First-principles data

r²SCAN+rVV10 run on C7H8CuN4S2 in P-1, no. 2 finished: 3d orbital population per Cu atom (occupied states) = 9.4, occupied Cu 3d band centre relative to the VBM = -2.66 eV, 2p orbital population per C atom (occupied states) = 2.5, occupied C 2p band centre relative to the VBM = -5.81 eV, 2p orbital population per N atom (occupied states) = 3.5, occupied N 2p band centre relative to the VBM = -5.67 eV
r²SCAN+U run on NiSeO4 in C2/c, no. 15 finished: mean Bader charge on nickel atoms = 1.42 e, mean Bader charge on selenium atoms = 2.96 e, mean Bader charge on oxygen atoms = -1.10 e
r²SCAN+rVV10 run on Ag2SbSeS2 in Cmc21, 121Sb Mössbauer spectrum finished: Sb IS vs. InSb = -2.43 mm/s, Sb quadrupole interaction eQV_zz = 1.89 mm/s, zz component of the Sb electric-field-gradient tensor in its principal axis system = -4.32 ×10²¹ V/m², ηQ(Sb) = 0.43
r²SCAN+rVV10 run on La4As3Te in Pmmm, no. 47 finished: E_form = -1.86 eV atom⁻¹
r²SCAN+rVV10 run on BaAm2S4 in Pnma finished: volume = 26.3 Å3/atom
r2SCAN meta-GGA run on Sc2Ru5ZnSi2 in P4/mbm finished: 3d orbital population per Sc atom (occupied states) = 1.7, DOS-weighted average of E − EF over occupied Sc 3d states = -2.24 eV, 4d orbital population per Ru atom (occupied states) = 7.6, DOS-weighted average of E − EF over occupied Ru 4d states = -2.37 eV, 3d orbital population per Zn atom (occupied states) = 9.9, DOS-weighted average of E − EF over occupied Zn 3d states = -6.90 eV
r2SCAN meta-GGA run on Pd3CoAs2 in Ibam, no. 72 finished: bare plasma frequency ωpl = 3.36 eV, vF,rms = 4.20 ×10⁵ m/s, figure of merit ρ0λ = 19.6 ×10⁻¹⁶ Ω m², lowest Drude plasma frequency = 1.90 eV, highest plasma frequency ωp in any direction = 4.09 eV, ρλ along the most favorable axis = 14.5 ×10⁻¹⁶ Ω m²
r²SCAN+U run on V2CuCaO7 in P2/c, no. 13 finished: mean Bader charge on calcium atoms = 1.66 e, mean Bader charge on copper atoms = 1.28 e, mean Bader charge on vanadium atoms = 2.30 e, mean Bader charge on oxygen atoms = -1.08 e